r2SCAN+rVV10 gives the reaction Zn(C2H5)2(g) + H* → ZnC2H5* + C2H6(g) (exchange with a surface group; the molecule's C atom bonds to the surface group's H atom, and the rest of the molecule stays on the surface) at a surface P atom on H-covered In0.5Ga0.5P(001)-2×2 (one H on each dimer, 1.28 nm² cell) (remark: one random arrangement of the alloy) a ΔE_ZPE for the forward barrier from the adsorbed state of -0.08 eV, a zero-point energy correction to the transition-state energy relative to the separated reactants of -0.07 eV, a ΔE_ZPE for reactant adsorption before reaction of 0.00 eV and a ΔZPVE from isolated reactants to isolated products of 0.07 eV.
r2SCAN with half a core hole predicts that an O atom (neighbours Ga at 1.84 Å (which has 4 O), Ga at 1.91 Å (4 O), Ga at 2.01 Å (3 O); 2.95 Å from the defect) at an O vacancy (charge 0; the missing O was bonded to 3 Ga; nearest metals Ga at 1.4 Å, Ga at 1.5 Å, Ga at 2.3 Å, Ga at 3.3 Å and Ga at 3.3 Å) in amorphous Ga2O3 (a-Ga2O3) (remark: such values missed their lab check; a learned potential made the glass) has an O K-edge onset energy relative to that of the same atom in the defect-free cell of 0.74 eV and a shift of the intensity-weighted mean energy of the O K-edge absorption vs. the same atom with the defect absent of 0.24 eV.
HSE06-D3(BJ)//r2SCAN+rVV10 predicts that the reaction O-H* + W(NtBu)2(NMe2)2 → O-W(NtBu)2(NMe2)* + HNMe2 (first ligand exchange) on amorphous InGaZnO4 with 6.9 × 10¹⁴ OH groups/cm² (1.16 nm² surface cell) (remark: r2SCAN+rVV10 missed its lab check on barriers; one patch of a glass that a learned potential made) has an overall ΔE‡ including the desorption step (greatest rise from any state to any that follows it) of 0.51 eV.
r2SCAN predicts that In2O3 in the Ia-3 structure with 1.56% substitution of In by Ti (4.8×10²⁰ cm⁻³) (periodic array of neutral dopants, site beside 6 O, at the undoped r2SCAN lattice, a competing form, moved to the site beside 6 O, site symmetry -3) (remark: not checked against measurements) has an energy relative to the preferred form with site symmetry 2 of 0.15 eV, a mean NN distance dNN of Ti of 2.007 Å and a distance of Ti from the ideal lattice position of 0.00 Å.
r2SCAN+rVV10 predicts that the reaction Al-N-H* + Ti(NMe2)4 → Al-N-Ti(NMe2)3* + HNMe2 (next cycle's ligand exchange; following N-H* + AlMe3 → N-AlMe2* + CH4 and then N-AlMe2* + NH3 → N-AlMe(NH2)* + CH4 and then N-AlMe(NH2)* + NH3 → N-Al(NH2)2* + CH4; the grafted Al is bonded to one N and two NH2 of the surface) on (0001)-oriented beta-Si3N4 with surface concentrations of 6.0 NH2/nm2 and 6.0 NH/nm2 (1.50 nm² surface cell) (remark: this method missed its lab check on barriers) has a ΔE‡ relative to the adsorbed reactants of 0.66 eV, a ΔETS (vs. separated reactants) of -0.23 eV, an E(TS) − E(adsorbed products) of 0.56 eV and an overall ΔE‡ including the desorption step (greatest rise from any state to any that follows it) of 0.66 eV.
RPBE//rev-vdW-DF2 gives the reaction Al(CH3)2I* → Al(CH3)2* + I* on Al-terminated D023-ZrAl3(110) an energy barrier for the surface reaction from the adsorbed initial state of 0.05 eV and a transition-state energy referenced to the vapor-phase reactant of -0.50 eV.
LAK on r2SCAN geometries gives Pb-doped InGaZnO4 (R3m, 6.25% of In sites, 7.7×10²⁰ cm⁻³) (Ga and Zn ordered into separate layers, periodic impurities in the neutral charge state, lattice vectors from r2SCAN before doping, SOC off) (remark: not checked against measurements; its carriers are neither clearly free nor bound) a mean energy of the minority-spin Pb s level in the conduction band (above the valence band edge) of 2.09 eV, a bottom of the minority-spin Pb s level in the conduction band (above the valence band edge) of 1.98 eV, a top of the minority-spin Pb s level in the conduction band (above the valence band edge) of 2.17 eV, a filling of the minority-spin Pb s level in the conduction band of 0.0 % and a share on Pb of the minority-spin Pb s level in the conduction band of 32 %.
r2SCAN on HSE06 geometries gives the W_Hf–Mg_Hf pair in monoclinic HfO2 (space group P21/c) (charge +1, spin 1/2, about C1 symmetry, nucleus: Hf with 7 O at 2.04 to 2.24 Å, 2.24 Å from the atom with the most spin) (remark: this charge is never the stable one) an integrated spin magnetization in the atom's Voronoi volume of -0.012 electrons.